Simulation summary

crystal & symmetry & method & density [g/cm³] & energy above competing phases [meV/atom] \\
\hline
TaMo2O8 & Cm & r2SCAN+U & 4.71 & 44 \\
ordered Hg$_{0.25}$Cd$_{0.75}$O & Pm$\bar{3}$m, No. 221 & HSEsol & 9.67 & 67 \\